PBEsol gives tetragonal SrSnO3 (space group I4/mcm) (-2.4% uniaxial strain along [110]) a lowest photon energy hν with α ≥ 10 μm⁻¹ of 3.433 eV, a R(589 nm) of 14.86 %, a 589 nm refractive index of 2.255, an absorption index k at 589 nm of 0.004, a 193 nm refractive index of 2.509 and an absorption index k at 193 nm of 0.766.

TASK predicts that sulphur trioxide (space group P2<sub>1</sub>/c) (+3% (001) biaxial strain) has a lowest photon energy hν with α ≥ 10 μm⁻¹ of 7.787 eV, a R(589 nm) of 5.223 %, a 589 nm refractive index of 1.593, an absorption index k at 589 nm of 0.000, a 193 nm refractive index of 1.784 and an absorption index k at 193 nm of 0.000.

r2SCAN0 gives chalcopyrite magnesium silicon arsenide a lowest photon energy hν with α ≥ 10 μm⁻¹ of 3.695 eV, a R(589 nm) of 24.12 %, a 589 nm refractive index of 2.930, an absorption index k at 589 nm of 0.000, a 193 nm refractive index of 2.497 and an absorption index k at 193 nm of 2.603.

LAK gives Rb<sub>2</sub>CdGeSe<sub>4</sub> (space group I-4) a lowest photon energy hν with α ≥ 10 μm⁻¹ of 2.957 eV, a R(589 nm) of 17.71 %, a 589 nm refractive index of 2.454, an absorption index k at 589 nm of 0.001, a 193 nm refractive index of 1.871 and an absorption index k at 193 nm of 1.380.